Calculations on the (11-20) face of hexagonal MoTe (space group P6₃/m, No. 176) with r²SCAN+rVV10 yield a work function φ of 5.1 eV. Calculations on the (10-12) face of hcp zirconium with r²SCAN+rVV10 yield a work function φ of 3.5 eV. In experiments on Zr (P63/mmc), the work function is 4 eV. With DFT (r2SCAN), we obtain for the (103) face of tetragonal ordered AgCd₀.₅Zn₀.₅ (space group P4/mmm, No. 123) a work function φ of 4.4 eV. Calculations on the (331) surface of C15 Laves phase BaPd2 (space group Fd-3m) with DFT (r2SCAN) yield a work function φ of 2.6 eV. Calculations on the (11-22) surface of Ca5Bi3O (space group P63/mcm) with DFT (r2SCAN) yield a work function φ of 3.6 eV. Calculations on the (110) surface of antiperovskite Mn3SnN (space group Pm-3m) with DFT (r2SCAN) yield a work function φ of 3.8 eV. Calculations on the (201) surface of Ta3B2 (space group P4/mbm) with DFT (r2SCAN) yield a work function φ of 4.5 eV. Calculations on the (10-17) surface of Li4YAs2 (space group R-3m) with DFT (r2SCAN) yield a work function φ of 3.4 eV. With DFT (r2SCAN), we obtain for the (111) face of tetragonal Hf₂Ge (space group I4/mcm, No. 140) a work function φ of 3.9 eV. Calculations on the (210) face of cubic SnAgLi₂ (space group F-43m, No. 216) with DFT (r2SCAN) yield a work function φ of 3.8 eV. Calculations on the (0001) surface of BiCo2O6 (space group P-31m) with r²SCAN+rVV10 yield a work function φ of 5.0 eV. Calculations on the (10-2) face of monoclinic Sc₆BiSe₃ (space group P2₁/m, No. 11) with DFT (r2SCAN) yield a work function φ of 3.5 eV. Calculations on the (010) face of orthorhombic Zr₃CAs (space group Cmcm, No. 63) with DFT (r2SCAN) yield a work function φ of 4.3 eV. With DFT (r2SCAN), we obtain for the (011) face of orthorhombic FeMo₅Ta₆ (space group Immm, No. 71) a work function φ of 3.9 eV. Calculations on the (111) surface of Sc2CuAu (space group P4/mmm) with r²SCAN+rVV10 yield a work function φ of 3.8 eV. Calculations on the (118) surface of BaPd2As2 (space group I4/mmm) with DFT (r2SCAN) yield a work function φ of 3.5 eV. Calculations on the (11-21) face of hexagonal Rh₅Y (space group P6/mmm, No. 191) with DFT (r2SCAN) yield a work function φ of 4.5 eV. Calculations on the (114) face of orthorhombic Cu₄Y₃Si₄ (space group Immm, No. 71) with DFT (r2SCAN) yield a work function φ of 3.9 eV. Calculations on the (100) face of tetragonal BiNi₂Nd₅ (space group I4/mcm, No. 140) with DFT (r2SCAN) yield a work function φ of 2.9 eV. Calculations on the (112) face of orthorhombic TcTi₃ (space group Immm, No. 71) with DFT (r2SCAN) yield a work function φ of 4.4 eV. With DFT (r2SCAN), we obtain for the (10-14) face of rhombohedral Zr₂BN (space group R-3m, No. 166) a work function φ of 3.9 eV. With DFT (PBEsol), we obtain for the (112) surface of Tb2Ni2Zn (space group Immm) (no spin) a work function φ of 3.5 eV. Calculations on the (100) face of cubic Cu₃Sc (space group Pm-3m, No. 221) with DFT (r2SCAN) yield a work function φ of 2.8 eV. With DFT (r2SCAN), we obtain for the (221) surface of Ti2TcOs (space group Fm-3m) a work function φ of 4.0 eV.